DFT results

| Formula | Case | Functional | Highest single-atom vibrational wavenumber in a 64-site cell with one k-point and all other atoms frozen [cm⁻¹] |
|---|---|---|---|
| Si-I | As_{Si}–S_{Si}, charge +1, C3v symmetry, atom: the defect's S, with 3 Si as neighbours | RPBE at r²SCAN's lattice | 309 |